When hydrogen loss from EtCp on Ru(101̄5) (EtCp_ad → cyclo[C(CH₂CH₃)CCHCHCH]_ad + H_ad) is calculated with rev-vdW-DF2 (remark: this method missed its lab check), the activation energy from the adsorbed reactant is 0.51 eV.
When the reaction CH3C(O)CHC(CH2)O* → CH3CCHC(CH2)O* + O* on Mo(321) is calculated with RPBE//rev-vdW-DF2, the activation energy from the adsorbed reactant is 1.15 eV.
When HCOOH* → COOH* + H* on Rh(111) precovered with 9.9 CO/nm² (slab area 1.01 × 10⁻¹⁴ cm² per cell) is calculated with RPBE//rev-vdW-DF2 (remark: the reactant is unbound in this method, so this means little), the activation energy from the adsorbed reactant is 1.42 eV.